Y2PtTe2 [R-3m] by r2SCAN => compression modulus 19 GPa
Cs₃Lu₂Sc₇Te₁₂ [C2/m, monoclinic] by r²SCAN+rVV10 => compression modulus 44 GPa
Ru₂Be [P3̄m1, trigonal] by r2SCAN => compression modulus 238 GPa
LaMn3Ti4O12 [Im-3] by r²SCAN+U => compression modulus 208 GPa